First-principles data

At the HSE06 on r2SCAN geometries level, an O atom (bonded to 2 In and 1 Zn; to 3 In and 1 Zn without the defect; 2.11 Å from the defect) at an O vacancy holding one H (charge +1; as H on metal; the missing O was bonded to 2 In and 2 Zn; nearest metals Zn at 1.7 Å, In at 2.3 Å, Zn at 2.4 Å, In at 2.8 Å and Zn at 4.3 Å) in amorphous InGaZnO4 of low density (5.24 g/cm³) (remark: such values missed their lab check; a learned potential made the glass; includes a lasting rearrangement of the glass) shows a quadrupole coupling C_Q of ¹⁷O of 5.83 MHz.